{"formula": "reaction Si₂H₆* + Br* -> SiH₃SiH₂* + HBr* on silicon-terminated NbSi₂(10-12) precovered with 6.5 Br/nm²", "case": "surface cell area 1.53 nm²", "xc": "optB88-vdW//rev-vdW-DF2", "remark": "the same calculation in rev-vdW-DF2 missed its lab check on clean surfaces' barriers; the surface itself rearranges; the layer rearranges into a higher form than its reference, and a lower one may exist; an adsorbed state may be short-lived; the barrier may be too high, as the path starts above the reactants' lowest state", "E_a of the reverse step, with the products adsorbed apart as the reference [eV]": 1.78}
{"formula": "non-crystalline In-Ga oxide of metal composition In:Ga = 1:5", "case": "In atom (bonded to 6 O; 3.65 Å from the defect) at an O vacancy (charge 0; the missing O was bonded to 3 Ga; nearest metals Ga at 1.5 Å, Ga at 1.8 Å, Ga at 2.4 Å, Ga at 2.9 Å and In at 3.6 Å)", "xc": "HSE06 on r²SCAN geometries", "remark": "such values missed their lab check, which had only other elements; a learned potential made the glass", "quadrupole coupling constant C_Q of ¹¹⁵In [MHz]": -129}
{"formula": "amorphous HfO₂ film on a monolayer of WS₂", "case": "O dangling bond (backed by one Hf) (charge +1; 2.5 Å into the amorphous HfO2 from the interface; nearest its centre are O at 0.0 Å, O at 1.4 Å and Hf at 2.0 Å) in a stack", "xc": "PBEsol on HSE06+D3(BJ) geometries", "remark": "atoms' shifts narrowly missed their lab check; one small model of the interface; atoms move off their sites", "defect-induced initial-state O 1s binding-energy shift for one atom 3.4 Å from the defect center (higher-valued of 2 site types at that distance) [eV]": 0.18, "O 1s ΔBE due to the defect (initial state, single atom, r = 3.5 Å from the defect centre) [eV]": 0.00, "initial-state contribution to the defect-induced O 1s binding-energy shift ΔE_B of an individual atom 3.6 Å from the defect center (algebraically lower of 2 distinct shifts at that distance) [eV]": 0.21, "defect-induced initial-state O 1s binding-energy shift for one atom 3.6 Å from the defect center (higher-valued of 2 site types at that distance) [eV]": 0.35}
{"formula": "a Ge dangling bond (backed by two Ge and one O) with Sb in place of the Ge near the interface of HfO2 on Ge(001)", "case": "0.3 Å into the Ge from interface 2, the lower (001) face of Ge against HfO2", "xc": "HSE06", "remark": "one site in one model; one charge is only metastable; this method missed its lab check", "E(0/-1) − E_V, with E_V of Ge [eV]": 0.77}
{"formula": "amorphous oxide with a metal composition of In:Ga:Zn = 3:1:1", "case": "O atom (neighbours Zn at 1.84 Å (which has 3 O), Zn at 1.89 Å (4 O), In at 2.07 Å (5 O); 2.65 Å from the defect) at an O vacancy (charge 0; the missing O was bonded to 3 In and 1 Zn; nearest metals In at 1.8 Å, In at 2.1 Å, Zn at 2.4 Å, In at 2.4 Å and Ga at 2.9 Å)", "xc": "r²SCAN with a full core hole", "remark": "such values missed their lab check; a learned potential made the glass", "E_onset(with defect) − E_onset(without defect) for the same atom's O K-edge absorption [eV]": -0.19, "defect-induced shift of the same atom's O K-edge absorption centroid [eV]": 0.02}
{"formula": "C2 on Al/Ru-terminated RuAl(110)", "xc": "r²SCAN+rVV10//rev-vdW-DF2", "remark": "the same calculation in rev-vdW-DF2 missed its lab check; the slab's lower magnetic state isn't used", "formation energy relative to CH₄(g) and H₂(g) [eV]": 3.44}
{"formula": "amorphous oxide with a metal composition of In:Ga:Zn = 3:1:2", "case": "O atom (bonded to 2 In and 2 Zn; 2.98 Å from the defect) at an O vacancy holding one H (charge -1; as H on metal; the missing O was bonded to 1 In and 3 Zn; nearest metals Zn at 1.7 Å, Zn at 1.9 Å, In at 2.0 Å, Zn at 2.1 Å and Zn at 3.3 Å)", "xc": "HSE06 on r²SCAN geometries", "remark": "such values missed their lab check; a learned potential made the glass; it may ionize in a larger cell; metals trap two of the electrons, and in HSE06 such forms are almost never as stable as charge +1", "C_Q(¹⁷O) [MHz]": 3.33}
{"formula": "(0001)-oriented α-Al₂O₃ with a hydroxylated surface, 15.3 bridge-bonded OH per nm²", "case": "reaction O-H* + VOCl3 → O-VOCl2* + HCl (first ligand exchange), 1.37 nm² surface cell", "xc": "transition-state theory on ωB97M-V//r²SCAN+rVV10", "remark": "r2SCAN+rVV10 missed its lab check on barriers; a higher saddle may lie on the way; the products lie above the transition state; the saddle covers only a later part of the step", "log10 of the gas-surface reaction rate in s⁻¹ per free site at a reactant gas pressure of 1 Torr and 400 °C": 4.4, "log k (base 10, s⁻¹) relative to the beginning of the reaction pathway, T = 100 °C": 9.3, "log k (base 10, s⁻¹) relative to the beginning of the reaction pathway, T = 200 °C": 10.1, "log k (base 10, s⁻¹) relative to the beginning of the reaction pathway, T = 300 °C": 10.6, "log k (base 10, s⁻¹) relative to the beginning of the reaction pathway, T = 400 °C": 10.9}
{"formula": "monoclinic ZnGaInO₄", "sg": "P2/m, No. 10", "case": "aluminum–oxygen defect pair (Al_{Zn}–Oᵢ), ordered cation arrangement, net magnetization 1 μB (q = 0), 0 μB (q = -1)", "xc": "HISS", "remark": "one charge is never the lowest (negative U); such values missed their lab check", "vertical photoionization energy for electron emission from charge state -1 [eV]": 3.30, "vertical optical emission energy, defect to valence band, charge -1 before capture [eV]": 0.74}
{"formula": "non-crystalline Ga-Zn oxide of metal composition Ga:Zn = 5:1", "case": "Zn atom (bonded to 4 O; to 5 O without the defect; 2.11 Å from the defect) at an O vacancy (charge +2; the missing O was bonded to 2 Ga and 1 Zn; nearest metals Zn at 2.1 Å, Ga at 2.4 Å, Ga at 2.6 Å, Ga at 2.9 Å and Ga at 3.2 Å)", "xc": "r2SCAN", "remark": "such values missed their lab check; a learned potential made the glass", "⁶⁷Zn quadrupolar coupling constant C_Q [MHz]": 25.4, "η (EFG)": 0.15}
{"formula": "reaction Sc(Me-amd)Cp2* → Sc(cyclo[CCHCHCHCH])(Me-amd)(Cp)* + H* on Al/Sc-terminated Al3Sc(111) precovered with 10.3 Sc per nm²", "case": "2.03 nm² cell, Me-amd: N,N'-dimethylacetamidinate", "xc": "harmonic transition-state theory on r²SCAN+rVV10//rev-vdW-DF2", "remark": "the same calculation in rev-vdW-DF2 missed its lab check on clean surfaces' barriers; may include the slab's own magnetism; the program warned about an electronic state; an adsorbate's ring lies on the surface, and has nearly left its metal; an adsorbed state may be short-lived; it may split as it lands; the barrier may be far too high, as the path may not begin at the reactant's lowest pose; the surface itself rearranges; the barrier may be far too high, as the top wasn't joined to the reactant; no saddle, as the path falls straight to the products; may be too fast, as any rise to the separated fragments isn't counted", "lg(k_fwd/s⁻¹) at 200 °C": 12.3, "lg(k_fwd/s⁻¹) at 300 °C": 12.2, "lg(k_fwd/s⁻¹) at 400 °C": 12.2}
{"formula": "the gas-phase dissociative ionization e⁻ + Hf(NH2)3(NMe2) → Hf(NH2)2(NMe2)⁺ + NH2 + 2 e⁻", "xc": "CCSD(T)//ωB97X-D3(BJ)", "remark": "not checked against measurements", "thermochemical onset at 0 K [eV]": 10.18}
{"formula": "cleavage of the Si–O bond in Si(OH)₃-OSi(CH₃)₃ (a model cluster for a silylated oxide or low-k dielectric) by aqueous HF₂⁻", "case": "3 additional explicit water molecules, 1 M etchant, associative mechanism", "xc": "PBE0-D3(BJ)/SMD//B3LYP-D4", "remark": "this method missed its lab check", "ΔG‡ at 25 °C (maximum rise in G from the reactants or any prior minimum) [kJ/mol]": 90.8, "log10 of the per-bond transition state theory rate in s⁻¹ at 25 °C in 1 M etchant": -3.1}
{"formula": "anatase TiO₂ (I41/amd) containing 4.6×10²⁰ cm⁻³ substitutional H on O sites (0.781% site fraction)", "case": "without spin-orbit coupling, periodic arrangement of neutral dopant atoms, undoped bulk r2SCAN cell dimensions", "xc": "r2SCAN", "remark": "not checked against measurements", "relative band velocity at E_F (doped/undoped, with the dopant-array band-folding correction)": 0.95, "band-unfolding weight on the Fermi surface [%]": 97, "contribution of hydrogen orbitals to the band on the Fermi surface (FS) [%]": 0.0, "projected weight of the undoped band on the atom to be replaced, at the Fermi surface [%]": 0.0}
{"formula": "ZrHfO₄", "sg": "P2₁, No. 4", "case": "manganese-on-zirconium substitution (Mn_{Zr}), atomically ordered alloy", "xc": "HSE06", "remark": "this method missed its lab check on levels", "photoluminescence linewidth at 300 K for recombination of a conduction-band electron with the defect in charge state -1 [eV]": 0.82}
{"formula": "F diffusion along the Mo Σ13(510)[001] symmetric tilt GB (bcc)", "xc": "PBEsol", "remark": "the same calculation in r2SCAN missed its lab check", "interstitial F E_m ∥ [001] [eV]": 0.48, "interstitial F E_m ∥ [1-50] [eV]": 2.81}
{"formula": "2H-MoSe2 (P63/mmc) with N on 1% of the Se sites (3.2×10²⁰ cm⁻³)", "case": "bulk layered crystal, periodic array of neutral dopants, at the undoped r2SCAN+rVV10 lattice, no spin-orbit coupling", "xc": "TASK on r²SCAN+rVV10 geometries", "remark": "not checked against measurements; its carriers are neither clearly free nor bound; the valence band edge is ill-defined", "ΔE on doping, lowest split VBM level (minority spin) [eV]": -0.238, "host VBM character of the lowest VBM-derived minority-spin level [%]": 39, "dopant-induced shift ΔE of the second-lowest sublevel of the minority-spin valence-band edge [eV]": 0.214, "2nd-lowest E_v sublevel spectral weight (minority spin) [%]": 59}
{"formula": "vacant O site in amorphous In–Ga–Sn oxide (In:Ga:Sn = 4:1:1)", "case": "average of 3 sites, O surrounded by 2 In + 1 Sn", "xc": "HSE06", "remark": "a learned potential made the glass; not checked against measurements; the RPA puts such levels lower in energy; leaves out sites that trap nothing; some of its traps are shallow in r2SCAN, and may ionise in a larger cell", "(0/+2) charge transition level below the CBM [eV]": -0.28, "position of the +2/0 charge-state transition below the conduction band bottom, once each charge state has taken any downhill hop [eV]": -0.56, "thermodynamic +2/0 transition level measured down from the CBM, both charges on a single site [eV]": -0.25}
{"formula": "ZnO(10-10) (wurtzite), hydroxylated, with 3.0 terminal OH/nm², 3.0 bridging OH/nm² and 3.0 H₂O/nm²", "case": "Sn atom (in C6H18N3Sn; bonded to 3 N, and to 2 O of the surface) of the adsorbed product of the step O-H* + Sn(NMe2)4 → O-Sn(NMe2)3* + HNMe2, adsorbed at an areal density of 0.75/nm²", "xc": "r²SCAN+rVV10", "remark": "the product may have lower forms", "distance from Sn to its nearest bonded N neighbour [angstrom]": 2.03, "longest Sn–N bond length [angstrom]": 2.12, "minimum adsorbate–substrate bond length d(Sn–O) [angstrom]": 2.04, "max. Sn-O bond length (adsorbate-substrate) [angstrom]": 2.18, "height z (z = 0 at the top heavy atom of the adsorbate-free surface) [angstrom]": 1.5}
{"formula": "an O vacancy with added N near the interface of amorphous HfO2 on amorphous SiO2", "case": "2.0 Å into the amorphous HfO2 from interface 1", "xc": "TASK", "remark": "one site in one model; a metastable level in HSE06; the glass itself may hold the carrier; includes a wider rearrangement of the stack; the same calculation in HSE06 missed its lab check", "(+3/+2) charge transition level above the a-HfO₂ VBM [eV]": 0.62}
{"formula": "surface reaction TaBr₅_ad → TaBr₄_ad + Br_ad on Si-terminated TaSi₂(10-12) in the presence of 6.5 coadsorbed I per nm²", "case": "surface cell area 1.53 nm²", "xc": "harmonic transition-state theory on RPBE//rev-vdW-DF2", "remark": "the surface itself rearranges; the layer rearranges into a higher form than its reference, and a lower one may exist; the search may have missed a lower arrangement of the layer; only an estimate, as no saddle converged; may be too fast, as any rise to the separated fragments isn't counted", "log10 of the reactive uptake coefficient at 300 °C, excluding site blocking by the layer": -24.3}
{"formula": "H-covered Ge(111)", "case": "reaction SiCl2(g) + H* → SiHCl2* (insertion in a surface bond) at a surface Ge atom, 1.25 nm² cell", "xc": "RPBE//r²SCAN+rVV10", "remark": "not checked against measurements", "activation energy from the adsorbed state [eV]": 0.61, "apparent barrier referenced to separated reactants [eV]": 0.63, "ΔE‡_rev [eV]": 1.88}
{"formula": "α-GaN", "case": "iron–zinc defect pair (Fe_{Ga}–Zn_{Ga}), charge -1, spin 5/2, about Cs symmetry, nucleus: N with 2 Ga at 1.91 Å, 1 Fe at 1.92 Å and 1 Zn at 2.03 Å, 1.92 Å from the atom with the most spin", "xc": "DD-PBE0 on HSE06 geometries", "isotropic ¹⁴N hfcc [MHz]": 5.18, "dipolar hyperfine coupling T of ¹⁴N (A∥ = A_iso + 2T) [MHz]": 0.90, "Voronoi spin population of the atom [electrons]": 0.216}
{"formula": "thermal ALD of Rh on Rh(211) from Rh(EtCp)(cod), then H2O", "case": "doses: 10 Pa for 2 s then 100 Pa for 10 s, with 5 s purges, cod: 1,5-cyclooctadiene", "xc": "a mean-field microkinetic model on r²SCAN+rVV10//rev-vdW-DF2 (worse than guessing on published processes)", "remark": "this model missed its lab check; every site acts as a step edge in the model; the precursor already loosens a ligand as it lands; the model has no sink for the precursor's carbon, so any that stays limits growth; no sign that the precursor is stable; the slab's lower magnetic state isn't used", "upper bound of the ALD temperature window, 50–400 °C scan [°C]": 400}